Computed values

Compound & Space group & Functional & Result \\
\hline
orthorhombic RuZr$_{2}$O$_{6}$ & Pbcn & r2SCAN & crystallographic density D$_{x}$ 5.92 g/cc; energy relative to the most stable decomposition products 119 meV per atom; energy of cohesion 6.63 eV atom⁻¹ \\
monoclinic IrCuO$_{3}$ & P2/m & r2SCAN & ΔE$_{f}$ -0.8 eV atom⁻¹ \\